Compound  Space group  Case  Theory  Total spin moment m_s of the cell [μB]  Maximum local spin moment [μB]
Cs2PdC2  P-3m1, #164  gallium substituting for carbon, substitution level 1/12  r²SCAN  1  0.270
ordered Mg0.5Zn0.5O  Cm, #8  nitrogen substituting for oxygen (site 1 of 8), substitution level 1/16  GGA-PBE  1  0.530